First-principles data

compound, symmetry, theory, remark, energy of mixing from AgF and AgCl in the Fm-3m structure [meV/atom]
Ag3Cl2F, I4/mmm, PET-MAD-S 1.6 (machine-learned potential), doubtful: the cell and its end members may not have kept one structure, 8.832